Calculated properties

Pt (space group Fm-3m), Ar interstitial migration, at rest Ar takes a site of Pt and pushes that atom out by r2SCAN+rVV10 on rescaled r2SCAN geometries (remark: not checked against measurements; run without spin, though r2SCAN would give the crystal moments; the small cell strains the interstitial, raising its energy; the small cell strains the saddle, raising its energy; the barrier differs much at the rougher settings that chose the path; reaching this path from the most stable site may cost more) → migration barrier for diffusion in three dimensions (without zero-point energy) 0.72 eV, migration barrier for diffusion in three dimensions (with zero-point energy from r2SCAN) 0.71 eV
Ni<sub>3</sub>Al (space group Pm-3m), He interstitial migration by PBEsol on rescaled r2SCAN geometries (remark: not checked against measurements; run without spin, though r2SCAN would give the crystal moments) → migration barrier for diffusion in three dimensions (without zero-point energy) 0.75 eV, migration barrier for diffusion in three dimensions (with zero-point energy from r2SCAN) 0.76 eV
NbAl<sub>3</sub> (space group I4/mmm), P interstitial migration by r2SCAN+rVV10 on rescaled r2SCAN geometries (remark: not checked against measurements) → migration barrier for diffusion in three dimensions (without zero-point energy) 0.87 eV, migration barrier for diffusion in three dimensions (with zero-point energy from r2SCAN) 0.85 eV
WSi2 (space group I4/mmm), Cl migration by the interstitial mechanism by PBEsol on rescaled r2SCAN geometries (remark: not checked against measurements) → migration barrier for diffusion in three dimensions (without zero-point energy) 2.02 eV, migration barrier for diffusion in three dimensions (with zero-point energy from r2SCAN) 1.99 eV
Mo (space group Im-3m), I interstitial migration by RPBE on rescaled r2SCAN geometries (remark: not checked against measurements; the small cell strains the interstitial, raising its energy; the small cell strains the saddle, raising its energy) → migration barrier for diffusion in three dimensions (without zero-point energy) 0.53 eV, migration barrier for diffusion in three dimensions (with zero-point energy from r2SCAN) 0.52 eV
Ni<sub>2</sub>Si (space group Pnma), Cl interstitial migration by PBEsol on rescaled r2SCAN geometries (remark: not checked against measurements; the small cell strains the interstitial, raising its energy; the small cell strains the saddle, raising its energy; an unconverged hop may be higher) → migration barrier for diffusion in three dimensions (without zero-point energy) 0.79 eV, migration barrier for diffusion in three dimensions (with zero-point energy from r2SCAN) 0.78 eV
TiB<sub>2</sub> (space group P6/mmm), F interstitial migration by RPBE on rescaled r2SCAN geometries (remark: not checked against measurements) → migration barrier for diffusion in three dimensions (without zero-point energy) 2.21 eV, migration barrier for diffusion in three dimensions (with zero-point energy from r2SCAN) 2.18 eV
Ni<sub>2</sub>Al<sub>3</sub> (space group P-3m1), S interstitial migration, at rest S takes a site of Ni and pushes that atom out by r2SCAN (remark: not checked against measurements; the lowest interstitial has a host atom off its site, which may take a high barrier to reach; in the undisturbed crystal it would dissolve less, bind to vacancies more strongly and perhaps move faster; reaching this path from the most stable site may cost more) → migration barrier for diffusion in three dimensions (without zero-point energy) 2.90 eV, migration barrier for diffusion in three dimensions (with zero-point energy) 2.90 eV
NiAl (space group Pm-3m), He interstitial migration by PBEsol on rescaled r2SCAN geometries (remark: not checked against measurements) → migration barrier for diffusion in three dimensions (without zero-point energy) 0.05 eV, migration barrier for diffusion in three dimensions (with zero-point energy from r2SCAN) 0.03 eV
Ta<sub>2</sub>N (space group P-31m), He interstitial migration by r2SCAN+rVV10 on rescaled r2SCAN geometries (remark: not checked against measurements; reaching this path from the most stable site may cost more) → migration barrier for diffusion in three dimensions (without zero-point energy) 0.64 eV, migration barrier for diffusion in three dimensions (with zero-point energy from r2SCAN) 0.63 eV
NbSi2 (space group P6222), H migration by the interstitial mechanism by r2SCAN (remark: not checked against measurements) → migration barrier for diffusion in three dimensions (without zero-point energy) 0.53 eV, migration barrier for diffusion in three dimensions (with zero-point energy) 0.50 eV